Calculated properties

We ran LAK on r2SCAN geometries on an H atom (neighbours Ga at 1.70 Å (which has 5 O), Ga at 1.77 Å (5 O); nearest O at 2.20 and 2.30 Å) at an O vacancy with one H 3.7 Å away (charge 0; as H on metal; the missing O was bonded to 3 Ga; the metals nearest to the vacant site are Ga at 1.5 Å, Zn at 2.1 Å, Ga at 2.6 Å, Ga at 3.1 Å and In at 4.0 Å) in a-InGaZnO (In:Ga:Zn = 1:4:1) (remark: not checked against measurements; a learned potential made the glass; this form is never the stable one in HSE06) and found that its isotropic ¹H hyperfine coupling is 10.7 MHz, its principal ¹H hyperfine value (smallest in size) is 8.9 MHz, its principal ¹H hyperfine value (middle in size) is 10.2 MHz and its principal ¹H hyperfine value (largest in size) is 13.1 MHz.

We ran r2SCAN+rVV10 on tetragonal (P42/nmc) HfO2:Lu with Lu at a cation-site fraction of 6.25% and compensating V_O at an O-site fraction of 1.56% (clamped to the polar phase's (001) plane at -2% biaxial strain, in its own lowest orientation, one quasi-random Hf30Lu2O63 cell) (remark: this method missed its lab check) and found that its energy relative to the polar Pca21 film is 39.0 meV per formula unit.

We ran HSE06-D3(BJ)//r2SCAN+rVV10 with a CCSD(T) cluster correction on the reaction O-H* + SnMe4 → O-SnMe3* + CH4 (first ligand exchange) on α-cristobalite SiO2(101) with 4.9 single silanols per nm² (1.63 nm² cell) (remark: not checked against measurements) and found that its adsorption energy before reaction (negative if bound) is -0.54 eV, its reaction energy (from the separated reactants to the separated products) is -1.36 eV, its reaction energy (from the separated reactants to the adsorbed products, before desorption) is -1.51 eV and its desorption energy of the gaseous product is 0.15 eV.

When a silver substitutional on zinc in ordered ZnSe0.25S0.75 (P-43m, cubic) (an ordered alloy) is calculated with r2SCAN, the unpaired electrons (charge 0) is 1 and the unpaired electrons (charge -1) is 0.0.

When a free-standing 0.82 nm diameter [001] nanowire of HfSi2 (Cmcm) (12 atoms per repeat, as Hf4Si8) is calculated with RPBE on rescaled r2SCAN geometries (remark: functionals differ widely on its moments; another spin state competes), the density of states at the Fermi level is 0.732 states/(eV atom).

When an O atom (bonded to 2 Hf at 2.06 to 2.33 Å and 3 Ti at 2.22 to 2.36 Å; 1.4 Å outside the electrode's outer plane) in a stack of a-HfO2 between two TiN(111) contacts (5.2 extra O/nm²) is calculated with PBEsol ΔSCF on r2SCAN geometries (remark: atoms' shifts narrowly missed their lab check; one small model of the interface; the stack has a lower, rebuilt form; the oxide's binding energies are probably too high), the core-level O 1s binding energy (from the Fermi level, calibrated to one measured line) is 531.97 eV.

We ran B3LYP-D4/C-PCM on the first transition state in the aqueous oxidation of the Si-H bond of Si(OSiH3)3-H (a cluster model of silicon's native oxide) by H2SO5 (3 further explicit waters, etchant at 1 mol/L, its parts already together, multistep oxidation; at this point: Si-O forms and 2 H transfers) (remark: a structure keeps a stray imaginary mode) and found that its Si-H distance (bond to the leaving group) is 1.456 Å, its magnitude of the imaginary frequency is 340 cm-1, its Si-O distance (forming bond) is 2.236 Å and its angle between the forming bond and the bond to the leaving group is 80 degrees.

When a single Ir_Ru defect on a site 2.3 Å under the stepped (10-15) surface of Ru is calculated with rev-vdW-DF2, the height of Ir above the clean surface's top atoms is -2.30 Å, the displacement of Ir from the lattice site is 0.01 Å, the distance from Ir to the nearest Ru is 2.57 Å, the Bader charge of Ir is -0.29 e and the largest displacement of a host atom is 0.03 Å.

When the band of the Hf-Cl stretch of Cl bonded to Hf (mixed with the Zn-S stretch of SH bonded to Hf and Zn; one mode per cell) at the reacting site after the step S-H* + HfCl4 → S-HfCl3* + HCl on zinc-blende ZnS(110), with one H2S for each top Zn, a third of them split into SH and H (1.2 nm² cell) is calculated with rev-vdW-DF2 (remark: the product may have lower forms), the harmonic wavenumber is 308 cm-1.

We ran r2SCAN on a beryllium substitutional on silicon adjacent to an interstitial hydrogen atom in 4H-SiC (P63mc, hexagonal) (in its lowest form at each charge) (remark: not checked against measurements) and found that its relaxation volume (charge -1, Fermi level at the valence band top) is 2.8 Å³, its relaxation volume (charge -1, Fermi level at the conduction band bottom) is 2.4 Å³, its slope of the formation energy with tensile biaxial strain in the (001) plane (charge -1, Fermi level at the valence band top) is 38 meV/% and its slope of the formation energy with tensile strain under uniaxial stress along [100] (charge -1, Fermi level at the valence band top) is 15 meV/%.

We ran PBEsol ΔSCF on r2SCAN+rVV10 geometries on a surface Ga atom (bonded to 3 As, and to Cl and Zr of the adsorbate; 0.6 Å below the adsorbate-free surface's top heavy atom) beside intact adsorbed ZrCl4 on bare (110) face of GaAs (coverage 0.74 per nm²) (remark: its lab check passed, but had no case like this; its calibration, in a metal, may not carry over) and found that its core-level Ga 2p3/2 binding energy (from the vacuum level of the adsorbate-free surface, calibrated to one measured line) is 1121.90 eV.

When Ta_6/β-Si3N4(10-10), NH2 density 4.5 nm⁻², NH density 4.5 nm⁻² (lowest form found, unreacted with the surface) is calculated with r2SCAN+rVV10 (remark: this method missed its lab check; rests on an intact structure that is metastable against reacting with the surface), the binding energy per atom against isolated adatoms (positive if bound) is 3.52 eV, the energy per atom relative to the bulk metal is 2.87 eV, the binding energy per atom against free atoms (positive if bound) is 5.43 eV, the energy to split into adsorbed clusters of 4 and 2 atoms is 6.10 eV and the energy to split into adsorbed clusters of 3 and 3 atoms is 5.77 eV.

When a V_As–H complex near the interface of Al2O3 with As-terminated In0.5Ga0.5As(001) (1.1 Å into the In0.5Ga0.5As from interface 1, the upper As-terminated (001) face of In0.5Ga0.5As against Al2O3) is calculated with HSE06 (remark: one site in one model; one charge is only metastable; its depth differs with its charge; this method missed its lab check), the transition level above valence band of In0.5Ga0.5As (+2/0) is 0.77 eV and the transition level above valence band of In0.5Ga0.5As (+1/0) is 0.77 eV.

When the ligand transfer F* + SiI(CH3)3 → I* + SiF(CH3)3, which hands I to the added Al atom (originally bonded to 5 F) on defective α-AlF3(01-12) surface with one AlF3 added as an ad-unit (1.92 nm² cell) is calculated with ωB97M-V//r2SCAN+rVV10 (remark: r2SCAN+rVV10 missed its lab check on barriers; a higher saddle may lie on the way; a lower path may exist; the barrier may be largely the molecule's release from another site), the activation barrier (from the adsorbed state) is 1.75 eV, the transition-state energy (relative to the separated reactants) is 0.74 eV and the reverse barrier (from the adsorbed products) is 1.47 eV.

We ran PBE0-D3(BJ)//ωB97X-D3(BJ) on the gas-phase dissociative electron attachment e⁻ + Pd(MeCp)(allyl) → Pd(allyl)⁻ (rearranged) + MeCp (remark: not checked against measurements) and found that its thermochemical threshold energy at 0 K is 2.13 eV.

When F in-diffusion at the Si/Ti-terminated C54-TiSi2(131) surface (axes a < b < c, the most weakly bound atom of an adsorbed layer of 9.5 F atoms/nm² (7 per cell), with the others left on the surface, from its most stable site on the surface to that up to 2.15 Å deep) is calculated with BEEF-vdW on rescaled rev-vdW-DF2 geometries (remark: not checked against measurements; metastable, as a structure with a displaced host atom lies lower; the saddle leads to a state with another adatom moved), the overall barrier (without zero-point energy) is 3.34 eV.